crystal & symmetry & theory & result \\
\hline
Sn$_{2}$V$_{3}$Ta$_{3}$ & Pmm2, orthorhombic & DFT-r2SCAN & density of states at the Fermi level with spin-orbit coupling 1.03 per eV per atom \\
SrBiO$_{4}$B & C2/m, monoclinic & DFT-r2SCAN & per-atom electron population of the occupied Bi(6s) states 1.7; occupied Bi 6s band center relative to the valence band maximum -8.11 eV; per-atom electron population of the occupied Bi(6p) states 1.5; occupied Bi 6p band center relative to the valence band maximum -3.03 eV; per-atom electron population of the occupied B(2p) states 1.0; occupied B 2p band center relative to the valence band maximum -4.47 eV \\
C$_{6}$H$_{14}$F$_{2}$MoN$_{2}$O$_{4}$ & C2/c, monoclinic & r²SCAN+rVV10 & energy separation between the two highest valence bands 0.00 eV \\
Ca2MgRuO6 & C2/m & DFT-r2SCAN & magnetic moment 0.20 μ_B/atom \\